r2SCAN+U run on CoFe5O8 in Pmna finished: ΔEf = -1.63 eV atom⁻¹
r2SCAN+rVV10 run on orthorhombic CsPbSb in No. 44 finished: ΔEf = -0.45 eV atom⁻¹
r²SCAN run on tetragonal Ba8RuSi in No. 129 finished: ΔEf = -0.20 eV atom⁻¹
r2SCAN+rVV10 run on orthorhombic KBiTi2O6 in No. 38 finished: ΔEf = -2.73 eV atom⁻¹
r²SCAN run on hexagonal ScPd2Sn in No. 194, spin polarization neglected finished: ΔEf = -0.83 eV atom⁻¹
PBE run on orthorhombic Lu7Pt2Sb2 in No. 44 finished: ΔEf = -0.87 eV atom⁻¹
r2SCAN+rVV10 run on Tl4GeTe4 in P21, no spin finished: ΔEf = -0.25 eV atom⁻¹
r²SCAN run on trigonal ScVWO7 in No. 159 finished: ΔEf = -2.77 eV atom⁻¹